[r²SCAN+rVV10] Be4CdPoTe4 [#44]: net magnetic moment μ = 0.00 μB/atom
[r²SCAN] (11-1) Pt2AgSe4 surface [#10]: γ_surf = 0.61 J/m2
[HSE06] Al3ScCaO7 [#4]: net magnetic moment μ = 0.00 μB/atom
[r²SCAN] AlReW4Si4 [#129]: shear elastic modulus = 171 GPa, E = 418 GPa
[r²SCAN+rVV10] KAc3GeTe3 [P21/m]: density = 6.41 g/cc, signed distance to the hull of all other phases (positive above) = 11 meV per atom, cohesive energy per atom = 4.59 eV atom⁻¹
[r²SCAN+rVV10] Ni3Na2Ge4 [#164]: formation energy = -0.09 eV atom⁻¹
[r²SCAN] FeHfSb [#216]: shear elastic modulus = 75 GPa, E = 187 GPa
[r²SCAN] Ni23B6 [#225]: maximum local magnetic moment = 1.03 μ_B, magnetisation μ_0M = 0.00 T, modulus of the electron spin polarization P(E_F) = 0.00 %, lowest energy among non-FM spin configurations, referenced to FM = -18 meV per magnetic atom
[r²SCAN] Nb3Cr3N [Fd-3m]: maximum local magnetic moment = 1.08 μ_B, magnetisation μ_0M = 0.08 T, modulus of the electron spin polarization P(E_F) = 42 %
[r²SCAN+rVV10] MoBS3 [#164]: net magnetic moment μ = 0.00 μB/atom
[HSE06] Sr7Ag7CuCd(AsO4)8 [Cm]: net magnetic moment μ = 0.00 μB/atom
[r²SCAN, Reuss's bound at 300 K] AuNb2TaC2S [#160]: r2SCAN-calculated K_Reuss at room temperature = 186.6 GPa